[r2SCAN] slab of Si(100)-(2×1) with each dimer atom capped by one H and HCl subsequently added at an areal density of 2.5 nm⁻², recoil ejection of SiHCl2 from the surface, kick along the outward normal to the group SiHCl2 as a whole, which has 1 Si-Si bond to the surface and whose Si lies 1.08 Å below the highest atom, 1.18 nm² cell at 0 K (remark: this method missed its lab check on differences between elements' cohesive energies): energy cost of removing a neutral SiHCl2 group with both fragment and surface held rigid = 2.90 eV